Within PBE+D3(BJ), TaMoSe4 (P-3m1, No. 164) (under biaxial strain of +1.5% in the (0001) plane) is found to have a mean atomic volume of 21.1 Å³ per atom.
B-phase VO2 was studied in HSEsol, where its highest spin moment of any atom equals 0.820 Bohr magnetons.
Within DFT (PBEsol), Hf3ZrO8 (P-1, No. 2) (P-1 ordering, 41% unlike pairs) is found to have a mean atomic volume of 11.4 Å³ per atom.
Within PBE0, LiBaAs (P-6m2, No. 187) is found to have a theoretical energy gap of 1.92 eV.
Within DFT (PBEsol), TiMoAl4 (Amm2, No. 38) is found to have a formation enthalpy of -0.29 eV/atom.
KCdMnF6 (Imma) was studied in DFT (r2SCAN), where its theoretical gap between occupied and unoccupied bands at the sampled k-points (may overestimate the band gap, reported as 0 below 0.1 eV) equals 1.78 eV.
Within EAM (force field), WTaAl10 (P312, No. 149) is found to have a mean atomic volume of 16.8 Å³ per atom.
Cs2AgYCl6 (Fm-3m, No. 225) ([001] axis strained uniaxially by +3%) was studied in PET-MAD-S 1.6 (machine-learned potential), where its mean atomic volume equals 31.4 Å³ per atom.
Within MACE-MPA-0 (machine-learned potential), CdHgSeTe (P3m1, No. 156) is found to have a K_0 of 35 GPa.
PbSiN2 (R3m, No. 160) was studied in PBE+D3(BJ), where its mean atomic volume equals 15.0 Å³ per atom.
Within DFT (PBEsol), AgCuSnBi (P3m1, No. 156) is found to have a formation enthalpy of 0.03 eV/atom.
Within rSCAN, HfPt2Se6 (P-3m1, No. 164) ([1-100] axis strained uniaxially by -1%) is found to have a DOS near E_F (about ±0.2 eV) of 0.101 states/eV per atom.